| Crystal | System | Method | Result |
|---|---|---|---|
| first intermediate of Hf–O bond scission in Hf(OH)$_{3}$-OHf(OH)$_{3}$ (HfO$_{2}$ cluster model) by H$_{3}$PO$_{4}$ in water | 1 further explicit water, etchant at 1 mol/L, a path on which the metal first binds the new group; at this point: with the bond whole and a new group other than water on the metal | B3LYP-D4/C-PCM | Hf-O distance (bond to the leaving group) 1.976 Å |
| second transition state in the aqueous cleavage of the Hf-O bond of Hf(OH)3-OY(OH)2(H2O) (a cluster model of doped or mixed HfO2) by HF2⁻ | 3 further explicit waters, etchant at 1 mol/L, a path on which the metal first binds the new group; at this point: Hf-F forms | B3LYP-D4/C-PCM | Hf-O distance (bond to the leaving group) 2.161 Å; magnitude of the imaginary frequency 132 cm-1; Hf-F distance (forming bond) 2.714 Å; angle between the forming bond and the bond to the leaving group 71 degrees |
| Hf(CH$_{3}$O)$_{4}$ + HBr → Hf(CH$_{3}$O)$_{3}$Br + CH$_{3}$OH (gas-phase protonolysis) | - | ωB97X-D3(BJ) | Hf-O distance (reacting bond in the first reactant) 1.93 Å; Hf-O Mayer bond order (reacting bond in the first reactant) 0.98; Hirshfeld charge on the Hf in the first reactant 0.88 e; H-Br distance (reacting bond in the second reactant) 1.42 Å; H-Br Mayer bond order (reacting bond in the second reactant) 0.99 |
| second transition state for Hf–O bond cleavage by aqueous F⁻ in the HfO$_{2}$ cluster model Hf(OH)$_{3}$-OHf(OH)$_{3}$ | 2 further explicit waters, etchant at 1 mol/L, a path on which the metal first binds the new group; at this point: H transfer | B3LYP-D4/C-PCM | Hf-O distance (bond to the leaving group) 2.237 Å; magnitude of the imaginary frequency 1208 cm-1 |
| second intermediate species formed as H$_{3}$PO$_{4}$ splits the hafnium–oxygen bond of HfF$_{3}$-OHf(OH)$_{3}$ (a cluster mimicking HfO$_{2}$) in aqueous solution | 3 further explicit waters, etchant at 1 mol/L, a path on which the metal first binds the new group; at this point: with the bond whole and a new group other than water on the metal | B3LYP-D4/C-PCM | Hf-O distance (bond to the leaving group) 2.171 Å |
| first-order saddle point in the aqueous H$_{3}$O⁺ acid hydrolysis of the Hf-O bond of the Hf(OH)$_{3}$-OHf(OH)$_{3}$ cluster modelling HfO$_{2}$ | 6 further explicit waters, etchant at 1 mol/L, hydrolysis; at this point: Hf-O breaks | B3LYP-D4/C-PCM | Hf-O distance (bond to the leaving group) 2.996 Å; magnitude of the imaginary frequency 76 cm-1 |
| Hf(CH$_{3}$O)$_{3}$(NH$_{2}$) + NH$_{3}$ → Hf(CH$_{3}$O)$_{2}$(NH$_{2}$)$_{2}$ + CH$_{3}$OH (gas-phase protonolysis) | - | ωB97X-D3(BJ) | Hf-O distance (reacting bond in the first reactant) 1.94 Å; Hf-O Mayer bond order (reacting bond in the first reactant) 0.99; Hirshfeld charge on the Hf in the first reactant 0.85 e; H-N distance (reacting bond in the second reactant) 1.01 Å; H-N Mayer bond order (reacting bond in the second reactant) 1.00 |
| gas-phase reaction Hf(CH3O)3Cp + cyclo[NHSiH2NHSiH2] → Hf(NHSiH2NHSiH2OCH3)(CH3O)2Cp | second reactant: a molecular model of a silazane ring of two Si; surface modeled: silicon nitride | ωB97X-D3(BJ) | Hf-O distance (reacting bond in the first reactant) 1.94 Å; Hf-O Mayer bond order (reacting bond in the first reactant) 1.02; Hirshfeld charge on the Hf in the first reactant 0.73 e |
| third transition state in the aqueous cleavage of the Hf-O bond of HfF3-OSi(OH)3 (a cluster model of a silicate of Hf) by HF | 3 further explicit waters, etchant at 1 mol/L, a path on which the metal first binds the new group; at this point: Hf-O breaks | B3LYP-D4/C-PCM | Hf-O distance (bond to the leaving group) 2.810 Å; magnitude of the imaginary frequency 108 cm-1 |
| TS1 for Hf-O cleavage of Hf(OH)$_{3}$-OHf(OH)$_{3}$ (HfO$_{2}$ cluster model) by aqueous F⁻ | 4 further explicit waters, etchant at 1 mol/L, a path on which the metal first binds the new group; at this point: Hf-F forms | B3LYP-D4/C-PCM | Hf-O distance (bond to the leaving group) 2.155 Å; magnitude of the imaginary frequency 105 cm-1; Hf-F distance (forming bond) 2.806 Å; angle between the forming bond and the bond to the leaving group 75 degrees |